First-principles data

* Cu2Al2Se3Te (No. 5): DFT-PBE lattice constant a 12.71 Å, lattice parameter b 5.762 Å, c-axis lattice parameter 5.769 Å, density 4.786 g/cm^3, ⟨d_NN⟩ 2.458 Å, lattice parameter β (conventional cell) 116.3 degrees